## CsAlP₂S₇ (C2, monoclinic)
r2SCAN+rVV10 results
calculated band gap: 2.94 eV

## Sr₂Hg(BO₃)₂ (C2/m, monoclinic)
r²SCAN results
formation energy: -2.51 eV per atom

## Y₄AuC₂S (P6̄m2, hexagonal)
r²SCAN results
colour CIELAB (L*): 73
colour CIELAB (a*): -6
colour CIELAB (b*): -3
colour CIELAB (C*): 6

## Ca₂Ni₄AsP₃ (P4̄m2, tetragonal)
r²SCAN results
shear modulus: 52.2 GPa
Young's modulus: 137 GPa
Poisson ratio: 0.32
density: 5.43 g/cm³
hydrostatic bulk modulus: 123 GPa
universal anisotropy index: 0.12